First-principles data

With r²SCAN, we obtain for a BaAgBiSe3(010) slab (space group P21/m, monoclinic) (t_film = 8.5 Å) a VBM depth below vacuum of 4.98 eV.
Calculations on a SrSbO2Cl(100) slab (space group Cmcm, orthorhombic) (t_film = 11.3 Å) with r²SCAN yield a VBM depth below vacuum of 6.21 eV.